First-principles data

| formula | symmetry | system | functional | result |
|---|---|---|---|---|
| Sr2RuAgSi2 | P-4m2 | - | PBEsol+DMFT | largest lasting moment of a d shell in the paramagnet 0.124 μB; largest instantaneous moment of a d shell 1.428 μB; mass enhancement of the quasiparticles 1.061 |
| PtNi2Si3 | P4/mmm | - | PBEsol+DMFT | largest lasting moment of a d shell in the paramagnet 0.028 μB; largest instantaneous moment of a d shell 0.955 μB; mass enhancement of the quasiparticles 1.056 |
| Heusler HfRu2Sn | - | - | PBEsol+DMFT | largest lasting moment of a d shell in the paramagnet 0.024 μB; largest instantaneous moment of a d shell 1.428 μB; mass enhancement of the quasiparticles 1.150 |
| MgVI4 | R-3m | +2.4% uniaxial strain along [11-20] | PBEsol+DMFT | largest lasting moment of a d shell in the paramagnet 3.025 μB; largest instantaneous moment of a d shell 3.113 μB |